Simulation summary

TiIrRhGa (I-4m2), W substituting for Ti, 1 in 8
functional: r²SCAN
D(E) averaged from about 0.4 eV below to about 0.4 eV above E_F: 0.327 states/eV per atom

La2Ni2GeAs (Amm2)
functional: BEEF-vdW
D(E) averaged from about 0.4 eV below to about 0.4 eV above E_F: 0.706 states/eV per atom